Ru(Me-amd)2(CO)2 adsorbed on Ru(10-15) precovered with 5.9 Si per nm² (1.69 nm² cell, Me-amd: N,N'-dimethylacetamidinate) was studied in rev-vdW-DF2 (remark: an adsorbed state may be short-lived), where its shortest bond from adsorbate Ru to surface Ru equals 2.82 Å, its shortest bond from adsorbate Ru to surface Si equals 3.02 Å, its shortest bond from adsorbate N to surface Ru equals 2.23 Å, its shortest bond from adsorbate N to surface Si equals 1.82 Å, its shortest bond from adsorbate C to surface Ru equals 1.99 Å and its shortest bond from adsorbate O to surface Ru equals 2.26 Å.